DFT results

Calculations on MgTi2CoIr2Al2 (P-4m2, #115) with DFT-r2SCAN yield a G of 92.1 GPa, a tensile modulus of 235 GPa, a Poisson's coefficient ν of 0.28, a D_calc of 8.96 g/cm^3, a modulus of hydrostatic compression of 177 GPa and an A^U of 0.99.

Calculations on Tb3Co3Ga (Cmcm) with DFT-r2SCAN yield a G of 27.9 GPa, a tensile modulus of 75.3 GPa, a Poisson's coefficient ν of 0.35, a D_calc of 8.94 g/cm^3, a modulus of hydrostatic compression of 82.3 GPa and an A^U of 0.18.